Calculations on a substrate-free ZrO2 film 8 cation layers thick, cut parallel to the (101) plane of the non-polar Pbcn crystal (2 adsorbed H2O per face per 41 Å² surface unit cell, indices based on a 5.0 × 5.6 × 5.2 Å unit cell) with r2SCAN+rVV10 (remark: not checked against measurements; the Pbcn crystal isn't quite a minimum; it may have no barrier to the lower form; sensitive to the arrangement of H; only metastable; the k-mesh can miss a band edge) yield an ionisation potential averaged over the two faces of 6.91 eV, a mean electron affinity of the two faces of 2.22 eV and a theoretical band gap (counting any surface states) of 4.69 eV.
Calculations on a free-standing (010) slab of polar orthorhombic (Pca21) HfO2 with 6 cation layers (uncapped slab with 2×1 periodicity, polar axis ∥ c) with r2SCAN+rVV10 (remark: not checked against measurements; the k-mesh can miss a band edge) yield an ionization potential (IP) at the face with the higher vacuum level of 8.13 eV, an ionisation energy I measured to the lower of the slab's two vacuum levels of 8.10 eV, a χ (face with higher E_vac) of 3.77 eV, a lower-vacuum-level-side electron affinity of 3.74 eV and a theoretical band gap (counting any surface states) of 4.36 eV.
Calculations on a free-standing (001) film of 6 cation layers cut from tetragonal (P42/nmc) Hf0.5Zr0.5O2 (indexed on a 3.6 × 3.6 × 5.2 Å cell, Hf and Zr in alternate planes, with 1 HF taken up on each face per 26 Å² cell) with HSE06 on r2SCAN+rVV10 geometries (remark: not checked against measurements; the film left that phase as it relaxed, and what it became depends on the search; sensitive to the arrangement of H; the k-mesh can miss a band edge) yield an ionisation potential averaged over the two faces of 8.76 eV, a mean electron affinity of the two faces of 3.04 eV and a theoretical band gap (counting any surface states) of 5.73 eV.